First-principles data

Calculations on an H atom (neighbours Zn at 1.62 Å (which has 3 O), Zn at 1.64 Å (3 O); nearest O at 2.60 and 2.81 Å) at an O vacancy holding one H (charge 0; as H on metal; the missing O was bonded to 3 Zn; nearest metals Zn at 1.6 Å, Zn at 1.7 Å, Zn at 2.8 Å, Zn at 3.1 Å and In at 3.2 Å) in amorphous oxide of In and Zn in the atomic ratio 1:2 with LAK on r2SCAN geometries (remark: a learned potential made the glass; this form is never the stable one in HSE06) yield a s contribution to the local spin moment in the PAW sphere of 0.002 electrons.
With ωB97M-V//ωB97X-D3(BJ), we obtain for the gas-phase reaction C₂H⁻ → C2 + H⁻ (parent molecule: ethynyl radical) (remark: not checked against measurements) a dissociation energy at 0 K of 7.34 eV.
With ωB97X-D3(BJ), we obtain for gaseous SiCl2⁺ (doublet, cation of: silicon dichloride) an ω_harm (mode 1 of 3, numbered by increasing wavenumber) of 188 cm⁻¹, an ω_harm (mode 2 of 3, numbered by increasing wavenumber) of 568 cm⁻¹ and an ω_harm (mode 3 of 3, numbered by increasing wavenumber) of 731 cm⁻¹.
With transition-state theory on rev-vdW-DF2//r2SCAN+rVV10 (no better than guessing on published processes), we obtain for the initial uptake of tetrakis(dimethylamido)hafnium with no inhibitor on bare ruthenium(0001) versus amorphous HfO₂, OH coverage 6.7 nm⁻² (precursor pressure of 10 Pa) (remark: this method missed its lab check on sticking probabilities; first steps on ideal surfaces, not a film's selectivity; one patch of a glass that a learned potential made; this approach missed its lab check on selectivity; uptake on Ru(0001) may be too high) a log10 of the Ru(0001)/HfO₂ uptake rate ratio at 150 °C of 0.0, a log10 of the Ru(0001)/HfO₂ uptake rate ratio at 250 °C of 0.0 and a log10 of the Ru(0001)/HfO₂ uptake rate ratio at 350 °C of 0.2.
With r2SCAN+rVV10, we obtain for a C atom (in C4F5; bonded to F and 2 C) of reacted octafluorocyclobutane (split into F (on Ti), C4F5 (on Ti) and 2 × F (on Si and Ti)) on pristine C54 TiSi₂(001) (coverage 0.64 × 10¹⁴ cm⁻²) (remark: the thin slab distorts; the surface is metastable, as it has a lower form; other products may be lower) a bonded C–F distance of 1.33 angstrom, a shortest C–C bond length of 1.35 angstrom, a longest C–C bond length of 1.49 angstrom and a vertical position with respect to the top non-H surface atom prior to adsorption of 3.1 angstrom.
Calculations on an H atom (neighbours Ga at 1.68 Å (which has 4 O), Ga at 2.00 Å (4 O); nearest O at 2.48 and 2.52 Å) at an O vacancy holding one H (charge 0; as H on metal; the missing O was bonded to 3 Ga; nearest metals Ga at 1.8 Å, Ga at 2.0 Å, Ga at 2.6 Å, Ga at 2.7 Å and Ga at 3.0 Å) in non-crystalline Ga₂O₃ with LAK on r2SCAN geometries (remark: not checked against measurements; a learned potential made the glass; it may ionize in a larger cell; this form is never the stable one in HSE06) yield an isotropic part of the ¹H hyperfine tensor of 10.9 MHz, an A_min(¹H) (hyperfine principal value of smallest magnitude) of 9.2 MHz, a ¹H hyperfine coupling tensor principal component (intermediate in magnitude) of 10.2 MHz and a ¹H A-tensor principal value (largest by absolute value) of 13.3 MHz.
With r2SCAN+rVV10, we obtain for Hf₀.₅Zr₀.₅O₂ (polar orthorhombic Pca2₁) doped with Er on 6.25% of the cation sublattice and charge-balanced by vacancies on 1.56% of O sites (zero pressure, one Hf₁₅Zr₁₅Er₂O₆₃ SQS) an average Z*_Born(Er) of 3.92 e, an average Z*_Born(Hf) of 5.22 e, an average Z*_Born(Zr) of 5.29 e and an average Z*_Born(O) of -2.63 e.
Calculations on the etch step (*O)3Si(OH) + COF2(g) → (*O)3SiF + COF(OH)(g) (COF2 replacing OH) on OH-covered SiO₂ (101) surface (α-cristobalite model) with 4.9 (Si-O)3Si-OH groups per nm² (simulation cell with a 1.63 nm² cross-section parallel to the surface) with r2SCAN+rVV10 yield a Si-F distance of the newly formed bond in the product of 1.57 angstrom.
With TASK on r2SCAN geometries, we obtain for the laterally shifted antiphase boundary on (110) in BP (space group F4̄3m) (image separation of 30 Å) (remark: not checked against measurements) a computed narrowing of the energy gap Eg of 0.204 eV, a VBM shift relative to the perfect crystal of 0.156 eV and a conduction-band-edge shift with respect to the defect-free crystal, ΔE_CBM of -0.048 eV.
With r2SCAN with semicore states, we obtain for a Ga atom (bonded to 4 O at 1.81 to 1.98 Å) in amorphous In-Ga-Zn oxide (In:Ga:Zn = 1:1:4) (defect-free, quenched sample 2) (remark: such values missed their lab check; a learned potential made the glass; the sign means little, as η is near 1) a nuclear quadrupole coupling constant C_Q of ⁷¹Ga of -26.1 MHz.
Calculations on the abstraction HfCl₄(g) + H(g) → HfCl₃(g) + HCl(g) with r2SCAN-D4//ωB97X-D3(BJ) (remark: the same calculation in ωB97M-V missed its lab check on activation energies; the saddle lies below the separated products; strong spin-orbit coupling is left out) yield an activation enthalpy at 298 K relative to the separated reactants on the doublet surface of 63.0 kJ/mol.
Calculations on the gas-phase dissociation Al(tBu)3⁻ → Al(tBu)2⁻ + tBu with ωB97M-V//ωB97X-D3(BJ) (remark: not checked against measurements) yield a dissociation energy at 0 K of 2.00 eV.
Calculations on the aqueous cleavage of the Hf-O bond of Hf(OH)3-OHf(OH)3 (a cluster model of HfO2) by HF (3 further explicit waters, etchant at 1 mol/L, a path on which the metal first binds the new group) with ωB97M-V/C-PCM//B3LYP-D4 (remark: this method missed its lab check; the change with temperature is unreliable; the metal has fewer neighbors than in many solids, so may react far more easily than its film; the metal may hold too few waters; ωB97M-V's barriers on metals are below measured ones; forms with a further bridge, which can be much lower, were left out) yield a base-10 logarithm of the per-bond Eyring rate in s⁻¹ at 80 °C and an etchant concentration of 1 mol L⁻¹ of 2.4.
With r²SCAN, we obtain for an O atom (bonded to 1 Ga and 2 Zn; 3.12 Å from the defect) at an O vacancy holding one H (charge +1; as H on metal; the missing O was bonded to 1 In, 1 Ga and 1 Zn; nearest metals Zn at 1.8 Å, Ga at 2.2 Å, In at 2.2 Å, Ga at 3.2 Å and Zn at 3.7 Å) in low-density non-crystalline InGaZnO₄ (mass density 4.75 g/cm³) (remark: such values missed their lab check; a learned potential made the glass) a ¹⁷O quadrupolar coupling constant C_Q of 5.81 MHz and a ηQ of 0.20.
Calculations on an yttrium-on-silicon substitution (Y_Si) in ordered Ge₀.₂₅Si₀.₇₅ (space group P4̄m2) (chemically ordered alloy, 2g lattice site, coordination shell of 2 Si and 2 Ge with mean radius 2.38 Å) with HSE06 yield a d_min(Y–Ge), q = +1 of 2.70 angstrom, a displacement of Y from the lattice site in charge state +1 of 0.93 angstrom, a d_min(Y–Si), q = -1 of 2.79 angstrom and a displacement of Y from the lattice site in charge state -1 of 0.95 angstrom.
With PBE0-D3(BJ), we obtain for gaseous B(SiMe3)Cl2 a permanent electric dipole moment of 1.53 D, an energy of the highest-lying occupied molecular orbital of -7.68 eV, a computed HOMO–LUMO gap of 5.80 eV, an E_ZPVE of 308.9 kJ/mol, a standard-state entropy at 298 K of 446 J/(mol K) and a harmonic frequency of the strongest IR band of 909 cm⁻¹.
Calculations on a sulfur-on-oxygen substitution (S_O) in cubic In₂O₃ (minimum-energy configuration at every charge state) with DD-r2SCAN (remark: not checked against measurements) yield a P_min (q = +2, EF at VBM), lowest principal value of the elastic dipole tensor Pij (P > 0 for expansion) of 10.8 eV, a middle of the three eigenvalues of the elastic dipole P, charge state q = +2, Fermi level pinned at the VBM, P > 0 for expansion of 15.7 eV and a P1 in the +2 charge state for EF = Ev (elastic dipole principal values ordered P1 ≥ P2 ≥ P3, positive for dilatation of the crystal) of 25.0 eV.
Calculations on the second intermediate in the aqueous cleavage of the Si-Si bond of Si(OH)3-SiH3 (a cluster model of silicon) by OH⁻ (2 further explicit waters, etchant at 1 mol/L, associative path; at this point: with the bond broken and a new group on the center) with ωB97M-V/SMD//B3LYP-D4 yield an intrinsic atomic orbital (IAO) charge on the Si center of 1.94 e and an IAO partial charge of the leaving silicon atom of -0.27 e.
With r2SCAN ΔSCF on r2SCAN+rVV10 geometries, we obtain for a surface Rh atom (bonded to 9 Rh, and to C of the adsorbate; 0.1 Å above the adsorbate-free surface's top heavy atom; one of 4 alike) beside the adsorbed product of the step CoCp(CO)2 → Co(C5H5)(CO)* + CO* on clean Rh(111) (coverage 1.01 × 10¹⁴ cm⁻²) (remark: its lab check passed, but had no case like this; the product may have lower forms) a Rh 3d5/2 core-level binding energy relative to EF (calibrated against one experimental peak) of 306.91 eV, a rhodium 3d5/2 core-electron binding energy shift (ΔCEBE) from the same level in the substrate of -0.31 eV, an initial-state term of ΔEB(Rh 3d5/2) relative to the substrate line of -0.44 eV and a final-state contribution to the Rh 3d5/2 core-level shift relative to the substrate peak of 0.13 eV.
With r2SCAN+rVV10, we obtain for a free-standing (101) film of 8 cation layers cut from polar orthorhombic (Pca21) HfO2 (polar axis c, 1×2 cell, with 1 × (F⁻ added on the positive face and O replaced by F on the negative face) per 73 Å² cell) (remark: not checked against measurements) a mean bond distance from F to its 2 nearest-neighbor cations at the surface the polarization points toward of 2.20 angstrom, an average Bader charge of F_2c on the P+ surface of -0.76 e, a mean bond distance from O to its 2 nearest-neighbor cations at the surface the polarization points toward of 1.99 angstrom, an average Bader charge of O_2c on the P+ surface of -1.25 e, a mean bond distance from O to its 3 nearest-neighbor cations at the surface the polarization points toward of 2.12 angstrom and an average Bader charge of O_3c on the P+ surface of -1.32 e.
Calculations on an oxygen vacancy (V_O) in θ-Al₂O₃ (minimum-energy configuration at every charge state) with r²SCAN (remark: not checked against measurements) yield a P_min (q = +2, EF at VBM), lowest principal value of the elastic dipole tensor Pij (P > 0 for expansion) of -1.1 eV, a middle of the three eigenvalues of the elastic dipole P, charge state q = +2, Fermi level pinned at the VBM, P > 0 for expansion of -0.1 eV and a P1 in the +2 charge state for EF = Ev (elastic dipole principal values ordered P1 ≥ P2 ≥ P3, positive for dilatation of the crystal) of 10.9 eV.
Calculations on Ti₂CdC MAX phase (relaxed using the r2SCAN functional) with PBEsol + Boltzmann transport with a constant mean free path (remark: the same calculation in r2SCAN missed its lab check; a component's sign depends on the scattering that is assumed; so anisotropic that a polycrystal's value can lie far from the mean) yield an ordinary low-field Hall coefficient RH for B ∥ a at 295 K (negative for electrons) of 4.52 ×10⁻¹⁰ m³/C, an ordinary weak-field Hall coefficient at 295 K with the field along the c axis (negative for electron-like carriers) of 1.02 ×10⁻¹⁰ m³/C and a 295 K ordinary Hall coeff. (low field, avg. over directions, − for electrons, + for holes) of 3.35 ×10⁻¹⁰ m³/C.
With r²SCAN, we obtain for the recoil ejection of SiCl from the surface of Si(111), with one H on each top Si atom, then modified (H replaced by Cl: 2.6 per nm²) (kick along the outward normal to the group SiCl as a whole, which has 3 Si-Si bonds to the surface and whose Si lies 2.08 Å below the highest atom, 1.15 nm² cell at 0 K) (remark: this method missed its lab check on differences between elements' cohesive energies) a single-point removal energy of neutral SiCl with no geometry optimization of 6.29 eV.
With r2SCAN-D4/SMD//B3LYP-D4, we obtain for rupture of the Ge–Si linkage of GeH₂(SiH₃)-SiH₃ (a molecular model of SiGe) on attack by HF together with HCl in water (reactants plus 3 explicit H2O, preformed etchant complex conc. 1 M, direct non-adduct route) (remark: this method missed its lab check; the change with temperature is unreliable; ωB97M-V's barriers for Ge and SiGe are far above those from measured etch rates) a log10(k_Eyring/s⁻¹) per bond at 80 °C with 1 mol/L pre-associated etchant of -12.5.